[rev-vdW-DF2] O2 on Ir(211) with 1.6 hfac nm⁻² preadsorbed, 1.82 nm² cell, hfac: hexafluoroacetylacetonate: shortest O-Ir distance (adsorbate O, surface Ir) = 1.92 Å, intramolecular O–O bond length of the adsorbed species = 1.45 Å